r2SCAN run on Ir7Y2 (space group R-3m) finished: minimum Ir–Ir interatomic distance = 2.61 Å, shortest Y–Ir bond length = 3.01 Å